Computed values

Q: What does DD-r²SCAN give for a palladium substitutional on gallium (Pd_{Ga}) in beta-Ga2O3 (6-coordinate Ga site, mean Ga–O bond length 2.00 Å, spin-only moments 1 μB (charge 0) and 2 μB (charge -1))?
A: The transition level above valence band (0/-1) is 3.51 eV and the transition level below conduction band (0/-1) is 2.03 eV.

Task: estimate the r²SCAN with HSE06 band edges result for a hafnium substitutional on zinc (Hf_{Zn}) in ordered ZnSe0.25S0.75 (No. 215) (alloy with an ordered atomic arrangement) (remark: spin-orbit coupling matters here, and is left out; less sure for a partly filled d or f shell; the host's gap may be too narrow).
Answer: transition level above valence band (+2/+1) 2.04 eV, transition level below conduction band (+2/+1) 1.00 eV, transition level above valence band (+1/0) 2.52 eV and transition level below conduction band (+1/0) 0.51 eV

Task: estimate the r²SCAN+rVV10 on r²SCAN geometries result for densified glassy SiO2 with a single Ga interstitial (averaged over cells with only the lowest-energy site of each counted) (remark: not checked against measurements; the glass is a bond-switching model).
Answer: transition level above valence band (+3/+1) 0.89 eV and transition level above valence band (+1/0) 4.65 eV

Q: What does HISS give for the aluminum-zirconium pair (Al_{Si}–Zr_{Si}) in quartz (SiO2) (No. 154) (N↑ − N↓ equivalent to 2 μB at q = +1 and 1 μB at q = 0, higher-lying local minimum at q = +1) (remark: the same atoms are lower as another defect; this method missed its lab check)?
A: The transition level above valence band (+1/0) is 0.62 eV and the transition level below conduction band (+1/0) is 8.35 eV.